Calculated properties

Crystal	Space group	Case	Method	Remark	Result
Ca2MgSe3	Immm	-	PBEsol+D3(BJ)	-	directionally averaged hole effective mass (harmonic mean) 0.406 m₀
monoclinic CaK₃HP₂O₈	C2/m, #12	arsenic substituting for phosphorus, site fraction 1/8	r²SCAN+rVV10	doubtful: the cell isn't fully relaxed	calculated largest spacing between adjacent energy levels near the Fermi level 5.513 eV; calculated highest occupied to lowest unoccupied eigenvalue gap 5.513 eV